Computed values

α-quartz SiO2(0001) with 9.7 geminal silanols per nm², etch step (*O)2SiF(OH) + HF(g) + NH3(g) → (*O)2SiF2 + H2O(g) + NH3(g) (HF replacing OH, with NH3 as the proton's relay), 1.44 nm² cell
functional: HSE06-D3(BJ)//r2SCAN+rVV10 with a CCSD(T) cluster correction
remark: not checked against measurements; a proton is already shared or passed in the adsorbed state
coadsorption energy E_coads of both reactant molecules (negative = bound): -1.15 eV

β-Si3N4(0001) with 6.0 NH2 and 6.0 NH per nm², etch step (*N)2(*NH)SiF + HF(g) + NH3(g) → (*N)(*NH)SiF2 + *NH + NH3(g) (HF breaking the Si-N back bond (to *N), with NH3 as the proton's relay), 1.50 nm² cell
functional: r2SCAN+rVV10
remark: not checked against measurements; a proton is already shared or passed in the adsorbed state
coadsorption energy of the two molecules before reaction (negative = bound): -1.25 eV